{"formula": "ZnTe", "sg": "F-43m", "case": "Mn on Zn's site", "xc": "r2SCAN+rVV10 with HSE06 band edges", "remark": "this method missed its lab check", "only stable charge [e]": 0.00}
{"formula": "reaction Ru(tmm)(CO)3* → Ru(CH2C(CH)CH2)(CO)3* + H* on Al-terminated RuAl(100) precovered with 16.1 H per nm²", "case": "1.61 nm² cell, tmm: trimethylenemethane", "xc": "harmonic transition-state theory on r2SCAN+rVV10//rev-vdW-DF2", "remark": "the same calculation in rev-vdW-DF2 missed its lab check on clean surfaces' barriers; any barrier to entering the layer is left out; may be too fast, as any rise to the separated fragments isn't counted", "log10 of the reaction probability per collision from the gas (300 °C, if the layer doesn't block it)": 0.0}
{"formula": "amorphous In-Ga-Zn oxide (In:Ga:Zn = 3:2:1)", "case": "O atom (bonded to 2 In and 1 Ga at 1.83 to 2.14 Å), defect-free, quenched sample 7", "xc": "HSE06 on r2SCAN geometries", "remark": "such values missed their lab check; a learned potential made the glass", "quadrupole coupling C_Q of ¹⁷O [MHz]": 5.61}
{"formula": "Al", "sg": "Fm3̄m, no. 225", "case": "randomly distributed Ti_Al substitutional defects, 5.8 per 100 lattice sites, atoms at rest, averaged over directions", "xc": "PBEsol + Kubo-Greenwood", "residual resistivity [μΩ cm]": 32.6, "residual resistivity per defect concentration [μΩ cm per % of sites]": 5.7}
{"formula": "pristine Cu(111)", "case": "one impact of a neutral 5 eV Cl atom, incident along the normal, on a line that passes 0.71 Å from Cu at the top and 1.90 Å from Cu at the top, slab at 0 K, depths below the host's highest atom, negative above it", "xc": "r2SCAN molecular dynamics", "remark": "the total energy wasn't well conserved; one trajectory, not a mean", "kinetic energy of the projectile (at 1.3 fs) [eV]": 6.74, "kinetic energy of the projectile (at 11.4 fs) [eV]": 7.67, "kinetic energy of the projectile (at 21 fs) [eV]": 8.07, "kinetic energy of the projectile (at 31.9 fs) [eV]": 2.31, "kinetic energy of the projectile (at 34.1 fs) [eV]": 1.69, "kinetic energy of the projectile (at 53.8 fs) [eV]": 2.34}
{"formula": "pristine NiAl(110)", "case": "ordered monolayer of the thiol C6H6S (R-SH → RS* + ½ H2, R = phenyl), 4.33 molecules per nm², 2 per cell", "xc": "rev-vdW-DF2", "remark": "not checked against measurements", "reaction energy per molecule (from the uncoated surface and the gas, negative if favourable) [eV]": -1.41, "reaction energy per area (from the uncoated surface and the gas, negative if favourable) [eV/nm²]": -6.1, "work function of the uncoated surface [eV]": 4.92}
{"formula": "SiBr₃N(CH₃)₂/HfSi(210) (Si termination, lattice parameters b < c < a)", "xc": "optB88-vdW//rev-vdW-DF2", "remark": "the same calculation in rev-vdW-DF2 missed its lab check on binding energies", "harmonic free energy of adsorption at 10 Pa (200 °C) [eV]": 0.16, "harmonic free energy of adsorption at 10 Pa (300 °C) [eV]": 0.44, "harmonic free energy of adsorption at 10 Pa (400 °C) [eV]": 0.72}
{"formula": "gaseous BH2(SMe)", "case": "name: (methanethiolato)borane", "xc": "binary-encounter-Bethe (BEB) theory on Hartree-Fock orbitals with an ωB97M-V threshold", "remark": "this method missed its lab check", "peak total electron-impact ionization cross section [Å²]": 8.95}
{"formula": "amorphous Ga-Zn-O with Ga:Zn = 1:5", "case": "Zn atom (bonded to 4 O; 2.69 Å from the defect) at interstitial H (charge -1; as a hydroxyl; nearest metals Ga at 2.3 Å, Zn at 2.6 Å, Zn at 2.7 Å, Ga at 2.7 Å and Ga at 3.4 Å)", "xc": "r²SCAN", "remark": "such values missed their lab check; a learned potential made the glass; metals trap two of the electrons, and in HSE06 such forms are almost never as stable as charge +1; the sign means little, as η is near 1", "quadrupole coupling C_Q of ⁶⁷Zn [MHz]": 23.4, "field-gradient asymmetry η": 0.95}
{"formula": "AlH(CH₃)₂* dissociation to Al(CH₃)₂* and H* on the Al/Ir-terminated IrAl(110) surface at a preadsorbed CH₃ coverage of 7.8 nm⁻²", "case": "1.02 nm² cell", "xc": "harmonic transition-state theory on r2SCAN+rVV10//rev-vdW-DF2", "remark": "the same calculation in rev-vdW-DF2 missed its lab check on clean surfaces' barriers; the surface itself rearranges; the layer rearranges into a higher form than its reference, and a lower one may exist; any barrier to entering the layer is left out", "log10 of the reaction probability per collision from the gas (300 °C, if the layer doesn't block it)": -5.0}
{"formula": "a single S adatom on Ir(100)", "xc": "transition-state theory on PBEsol with r2SCAN+rVV10's prefactor", "remark": "the same calculation in r2SCAN+rVV10 missed its lab check on barriers", "rate per path of hopping in the easiest direction (25 °C) [s⁻¹]": 2.9e-05, "rate per path of hopping in the easiest direction (100 °C) [s⁻¹]": 0.080, "rate per path of hopping in the easiest direction (250 °C) [s⁻¹]": 660, "rate per path of hopping in the easiest direction (400 °C) [s⁻¹]": 97000}
{"formula": "elementary step CH₃CH₂OH* ⟶ CH₃CH₂O* + H* on a Ru(0001) surface precovered with 2,3-dimethylbutadiene at 1.3 nm⁻²", "case": "1.59 nm² cell, dmbd: 2,3-dimethylbutadiene", "xc": "rev-vdW-DF2", "remark": "this method missed its lab check on clean surfaces' barriers; any barrier to entering the layer is left out", "energy of the transition state relative to the gas-phase reactant [eV]": -0.06}
{"formula": "W", "sg": "Im3̄m, no. 229", "case": "W-site Zn impurity at the mixed dislocation (b = 1/2⟨111⟩, character angle 71°), Burgers vector 1/2⟨111⟩, line along ⟨111⟩, glide plane (110), one defect per 8.2 Å of line", "xc": "PBEsol", "remark": "the same calculation in r2SCAN missed its lab check", "binding energy to the dislocation (positive if they attract) [eV]": 0.94}
{"formula": "an O vacancy near the interface of amorphous La2O3 on amorphous HfO2", "case": "3.2 Å into the amorphous HfO2 from interface 2, at a site bonded to 3 Hf", "xc": "HSE06", "remark": "one site in one model; a metastable level; this method missed its lab check", "transition level above valence band of amorphous La2O3 (+1/0) [eV]": 3.45, "transition level below conduction band of amorphous La2O3 (+1/0) [eV]": 1.27, "transition level above valence band of amorphous HfO2 (+1/0) [eV]": 4.20, "transition level below conduction band of amorphous HfO2 (+1/0) [eV]": 1.36}
{"formula": "reaction Rh(CH2CHCHCH2)(Cp)* → Rh(CH2CHCCH2)(Cp)* + H* on Rh(211) precovered with 7.9 NH per nm²", "case": "1.78 nm² cell", "xc": "optB88-vdW//rev-vdW-DF2", "remark": "the same calculation in rev-vdW-DF2 missed its lab check on clean surfaces' barriers", "activation barrier from the adsorbed reactant [eV]": 0.88, "energy of the transition state relative to the gas-phase reactant [eV]": -0.27}
{"formula": "2H-WSe2", "sg": "P63/mmc", "case": "Nb on W's site next to P on Se's site, 2H polytype, at the measured lattice, charge 0, Cs symmetry, local vibrational mode: the highest of 3", "xc": "r²SCAN", "harmonic wavenumber [cm-1]": 379}